Calculated properties

Formula & Symmetry & Theory & Remark & Excess enthalpy over a mechanical mixture of P-1 Bi$_4$O$_7$ and P-1 Sb$_4$O$_7$ [meV per atom] \\
\hline
Bi$_3$Sb$_5$O$_{14}$ & P1 & HSE06 hybrid DFT & doubtful: it includes the strain energy of another functional's geometry & 23.53 \\